Computed values

1. disordered RuO₂/Ru(0001) with 3.8 OH nm⁻², a stand-in for ruthenium's native oxide, reaction [C6H6N]* + HfCl4 → Cl* + [C6H6N]HfCl3 at a full inhibitor layer of aniline (bound by aniline + OH* → C6H6N* + H2O; 3.8 per nm²), supercell area of 1.57 nm²: r2SCAN+rVV10 (remark: not checked against measurements; from a constrained structure, not a true saddle; one patch of a glass that a learned potential made; the products lie above the transition state) transition-state energy (relative to the separated reactants) 0.29 eV
2. hydroxylated m-HfO₂(1̄11) with terminal and bridging OH coverages of 2.3 and 2.3 nm⁻², C atom (bonded to 3 H and C) of intact adsorbed SiMe3(OEt), adsorbate coverage of 0.76 per nm²: r2SCAN+rVV10 bond length C-H 1.09 Å, bond length C-C 1.51 Å, height above the adsorbate-free surface's top heavy atom 2.0 Å
3. short-circuited ZrB₂(0001)/Al₀.₇₅Sc₀.₂₅N(0001)/ZrB₂(0001) capacitor with a wurtzite film and Zr-terminated electrodes, 8 cation planes thick, ordered alloy with zigzag chains of the rarer cation, AlB2-type ZrB2 strained to fit the film, abrupt single-domain model, at the interface that the polarization points toward: r2SCAN+rVV10 (remark: not checked against measurements) distance from the film's outermost cations to the electrode's first plane 2.49 Å, buckling of the electrode's first plane 0.07 Å, Bader charge of the nearer half of the electrode 3.22 e/nm², mean Bader charge of the film's outermost N -2.29 e, greatest height of the film's N beyond its outermost cations -0.40 Å
4. SiMe3(NH2) adsorbed on α-cristobalite SiO2(101) with 4.9 single silanols per nm², molecular adsorbate, areal density 0.61 nm⁻²: r2SCAN+rVV10 deformation energy of the surface 0.32 eV, deformation energy of the adsorbate 0.05 eV, interaction energy of the deformed adsorbate and surface -1.26 eV, nonlocal dispersion term of the adsorption energy -0.26 eV
5. AlN glass, one Ne atom, most stable location in one simulation box, center-to-nearest-atom distance in undisturbed glass: 1.57 Å, shortest contact: Ne···Al 2.26 Å: rev-vdW-DF2 on r2SCAN+rVV10 geometries (remark: not checked against measurements; a learned potential made the glass; bonds of the glass change; counted from a lower form of the glass) solution energy (from the free gas, negative if bound) 1.39 eV
6. amorphous oxide with a metal composition of In:Ga:Zn = 1:1:4, Zn atom (bonded to 4 O; 3.73 Å from the defect) at interstitial H (charge +1; as a hydroxyl; nearest metals Zn at 2.3 Å, Zn at 2.4 Å, Zn at 2.4 Å, In at 2.5 Å and Zn at 2.6 Å): r²SCAN (remark: such values missed their lab check; a learned potential made the glass; includes a lasting rearrangement of the glass) quadrupole coupling C_Q of ⁶⁷Zn -16.1 MHz, field-gradient asymmetry η 0.85
7. the gas-phase reaction TaCl4(OMe) → TaHCl4 + HCHO: r2SCAN-D4//PBE0-D3(BJ) (remark: not checked against measurements; the saddle lies below the separated products) activation enthalpy at 298 K (one step) 223.5 kJ/mol
8. polar orthorhombic (Pca21) HfO2 with Cd on 9.38% of the cation sites and compensating vacancies on 4.69% of the O sites, stress-free, one quasi-random Hf29Cd3O61 cell: LDA mean static permittivity (at fixed strain) 22.3, static permittivity along the long axis a (at fixed strain) 20.0, static permittivity along b (at fixed strain) 23.1, static permittivity along the polar axis c (at fixed strain) 23.7
9. first transition state in the aqueous cleavage of the P-O bond of [PH(O)2-OCH2CH3]⁻ by OH⁻, 3 further explicit waters, etchant at 1 mol/L, associative path; at this point: P-O forms: ωB97M-V/SMD//B3LYP-D4 (remark: continuum solvation is poor at so high a charge) P-O Wiberg bond order (bond to the leaving group) 0.49, intrinsic atomic orbital charge on the central P 1.90 e, intrinsic atomic orbital charge on the leaving O -0.73 e, P-O Wiberg bond order (forming bond) 0.34
10. atomic hydrogen on the bare Cu(111) surface, 1.14 adsorbates per nm²: RPBE shortest bond from adsorbate H to surface Cu 1.75 Å
11. clean Si₀.₅Ge₀.₅(001)-(2×1), reaction SiH2Cl2(g) → SiHCl2* + H* (dissociative adsorption) at the two atoms of one dimer (bare Si and bare Si), surface supercell of 2.46 nm²: r2SCAN+rVV10 (remark: one random arrangement of the alloy) Si-Si distance at the transition state (a bond that the reaction forms) 2.86 Å, H-Si distance at the transition state (a bond that the reaction forms) 1.67 Å, Si-H distance at the transition state (a bond that the reaction breaks) 1.61 Å, lower bound on the transition state's imaginary frequency 84 cm-1
12. adsorbed CH₃CH₂CH₂CH₂ on Al-terminated Al₃Ti(110): rev-vdW-DF2 (remark: this method missed its lab check) formation energy (against CH4(g) and H2(g)) 2.30 eV
13. Ge-O bond breaking by HF(aq) in GeO₂ modeled as a Ge(OGeH₃)(OH)₂-OGeH₃ cluster, 3 added explicit waters, c(etchant) = 1 mol/L, along the associative path: ωB97M-V/C-PCM//B3LYP-D4 (remark: this method missed its lab check) Gibbs energy of the reactant complex relative to the separated reactants (25 °C) 19.5 kJ/mol, Gibbs energy of the first transition state relative to the separated reactants (Ge-F forms and 2 H transfers, 25 °C) 46.5 kJ/mol, Gibbs energy of the first intermediate relative to the separated reactants (adduct, 25 °C) 14.3 kJ/mol, Gibbs energy of the second transition state relative to the separated reactants (H transfer, 25 °C) 23.8 kJ/mol, Gibbs energy of the second intermediate relative to the separated reactants (adduct, 25 °C) -2.5 kJ/mol, Gibbs energy of the third transition state relative to the separated reactants (Ge-O breaks, 25 °C) 18.6 kJ/mol
14. gaseous SiCl2(thf)⁻, doublet, in loosely held pieces, anion of: dichloro(tetrahydrofuran)silicon: ωB97X-D3(BJ) shortest Si-Cl distance 2.208 Å, Si-O distance 4.886 Å
15. gaseous Al(iPr-amd)3, iPr-amd: N,N'-diisopropylacetamidinato: PBE0-D3(BJ) shortest Al-N distance (centre to ligand) 1.994 Å, longest Al-N distance (centre to ligand) 2.032 Å, intrinsic atomic orbital charge on the central Al 1.04 e, Bader charge on the central Al 2.52 e
16. gaseous TeOBr, name: bromooxotellurium: ωB97X-D3(BJ) Te-O distance 1.792 Å, Te-Br distance 2.473 Å, Br-Te-O angle 104 degrees
17. Ru4 cluster on freestanding monolayer MoS₂ with one in 16 top S atoms missing: r2SCAN+rVV10 (remark: this method missed its lab check; reactions weren't searched for, so a lower one may exist) energy of a form that breaks surface bonds, relative to the lowest intact form -1.16 eV
18. Ca-doped polar orthorhombic HfO₂ (Pca2₁) with Ca on 3.12% of cation sites and charge-compensating vacancies on 1.56% of O sites, (111) film, equibiaxial strain -1%, one SQS realization, cell contents Hf₃₁CaO₆₃: r2SCAN+rVV10 effective coordination number of Ca 5.9, mean bond length of Ca 2.283 Å, effective coordination number of Hf 6.7, mean bond length of Hf 2.122 Å, effective coordination number of O 3.4, mean bond length of O 2.123 Å
19. Sc-Ta co-doped Pbcn Hf₀.₅Zr₀.₅O₂ (6.25 cat.% Sc, 6.25 cat.% Ta), no applied stress, one SQS realization with cell contents Hf₁₄Zr₁₄Sc₂Ta₂O₆₄: r2SCAN+rVV10 (remark: not checked against measurements) energy relative to the polar Pca21 phase 72.8 meV per formula unit
20. C_Ni in FM Ni(100) (site depth 1.7 Å), optimized geometry has C off its nominal site: r2SCAN+rVV10 on rescaled rev-vdW-DF2 geometries (remark: the same calculation in rev-vdW-DF2 missed its lab check on pure metals) substitution energy (C taken from gaseous CH4 minus 2 H2, Ni returned to ferromagnetic solid Ni) 2.11 eV, segregation energy (from the like site 5.2 Å deep, negative if this site is favored) -1.45 eV
21. gas-phase reaction GeH2(NMe3) → GeH2 + NMe3: ωB97M-V//PBE0-D3(BJ) (remark: not checked against measurements) bond dissociation enthalpy at 298 K 115.1 kJ/mol, Gibbs energy of reaction at 298 K and 1 bar 70 kJ/mol, Gibbs energy of reaction at 500 K and 1 bar 40 kJ/mol, Gibbs energy of reaction at 700 K and 1 bar 11 kJ/mol
22. adsorbed Al(CH₂CHCH₂)(CH₃)₂ on Al/Ni-terminated NiAl(110): rev-vdW-DF2 (remark: this method missed its lab check) adsorption energy (negative if bound) -1.36 eV, formation energy (against Al(s), CH4(g) and H2(g)) 3.25 eV
23. SiC (F4̄3m, cubic), recoil event initiated on the carbon sublattice, coordination 4 Si, 184-atom box, 0 K, recoil angle ≈3° to [110] and 33° to a PKA-to-neighbor bond vector, impact parameter b = 0.2 Å for C 3.1 Å ahead: r2SCAN molecular dynamics (remark: not checked against measurements; from the kinematics of one head-on collision with a free atom) minimum Xe ion energy to give the threshold recoil (for any lasting damage) 77.2 eV, minimum electron energy to give the threshold recoil (for any lasting damage) 116 keV
24. O vacancy near the interface of SiO2 on relaxed Si0.25Ge0.75(001), 0.1 Å into the Si0.25Ge0.75 from interface 1, total charge 0, reaction: Si-Si + H2 → Si-H + H-Si: r²SCAN (remark: one path at one site in one model; the reactants have a lower arrangement; not checked against measurements) energy of the initial state relative to the neutral site alone and H2 in the gas 0.71 eV
25. an isolated pair of neutral Mn and Rh atoms, lowest electronic state found, classical scattering by the repulsive part of the potential, by centre-of-mass energy: scalar-relativistic PBE0 (remark: not checked against measurements) momentum-transfer cross section (at 100 eV) 3.68 Å², momentum-transfer cross section (at 300 eV) 2.38 Å², momentum-transfer cross section (at 1000 eV) 1.36 Å², momentum-transfer cross section (at 3000 eV) 0.726 Å²
26. amorphous Si3N4 with 4.3 NH2 and 4.3 NH per nm², reaction [C6H5O]* + MoO2Cl2 → Cl* + [C6H5O]MoO2Cl at a full inhibitor layer of phenol (bound by phenol → C6H5O* + H*; 1.7 per nm²), 1.16 nm² cell, gas at 10 Pa: transition-state theory on r2SCAN+rVV10 (remark: not checked against measurements; its edge-sharing tetrahedra may be unusually reactive; one patch of a glass that a learned potential made; the slab has a lower form; with estimated vibrations) log10 of the net rate per site in s⁻¹, ignoring competing reactions (250 °C) -7.2, log10 of the net rate per site in s⁻¹, ignoring competing reactions (400 °C) -5.5, log10 of the net rate per site in s⁻¹, ignoring competing reactions (550 °C) -4.5
27. amorphous In-Ga-Zn oxide (In:Ga:Zn = 1:1:2), O atom (bonded to 1 In and 3 Zn; 3.09 Å from the defect) at an O vacancy (charge 0; the missing O was bonded to 1 In and 3 Zn; nearest metals In at 1.6 Å, Zn at 1.8 Å, Zn at 2.3 Å, Zn at 2.4 Å and Ga at 3.6 Å): r²SCAN (remark: not checked against measurements; a learned potential made the glass; with the core hole its sign may differ) initial-state O 1s binding-energy shift (relative to its element's mean in the defect-free film) 0.34 eV, initial-state O 1s binding-energy shift (relative to the same atom without the defect) 0.29 eV
28. gas-phase reaction SnHCl3 → SnHCl2 + Cl: ωB97M-V//PBE0-D3(BJ) bond dissociation enthalpy at 298 K 366.5 kJ/mol, Gibbs energy of reaction at 298 K and 1 bar 324 kJ/mol, Gibbs energy of reaction at 500 K and 1 bar 294 kJ/mol, Gibbs energy of reaction at 700 K and 1 bar 264 kJ/mol
29. bcc Mo(100) under a thin melt-quenched SiO2 layer deposited with about 4 extra O atoms per nm², layer loading 43 atoms per square nanometre, mean of 2 model structures, 159 Å² cell in plane: r²SCAN (remark: a learned potential made the layer; the bare face reconstructs in this cell) mean Mo-O bond length between added atoms and the substrate 2.13 Å, mean Mo-Si bond length between added atoms and the substrate 2.71 Å
30. amorphous oxide with a metal composition of In:Ga:Zn = 1:4:1, O vacancy holding one H (charge 0; as H on metal; the missing O was bonded to 1 In, 2 Ga and 1 Zn; nearest metals Ga at 1.8 Å, Zn at 2.1 Å, In at 2.3 Å, Ga at 2.5 Å and Ga at 3.5 Å): LAK on r2SCAN geometries (remark: not checked against measurements; a learned potential made the glass; it may ionize in a larger cell; this form is never the stable one in HSE06) standard deviation of the whole ESR pattern from In, Ga and H hyperfine splittings 107.1 mT, standard deviation of the whole ESR pattern from In, Ga and H hyperfine splittings (without the nucleus that adds most) 29.1 mT, participation ratio of the spin (as a share of a cell of about 170 atoms) 0.038
31. Si-O bond breaking by HCl(aq) in SiO₂ modeled as a Si(OH)₂F-OSi(OH)₃ cluster, explicit solvation by 3 extra waters, 1 molar etchant in preassociated form, associative channel: r2SCAN-D4/SMD//B3LYP-D4 (remark: this method missed its lab check) Gibbs energy barrier at 25 °C (largest rise from the reactants or any minimum reached first) 91.4 kJ/mol, log10 of the Eyring rate per bond in s⁻¹ (25 °C, 1 mol/L of preassociated etchant) -3.2
32. silicon adlayer on silicon-terminated TaSi₂(101̄2), A = 1.53 nm²: optB88-vdW//rev-vdW-DF2 (remark: not checked against measurements; the surface itself rearranges; at best metastable in rev-vdW-DF2) mean formation energy per adsorbate (15.7 per nm², against SiH4(g) and H2(g)) 0.03 eV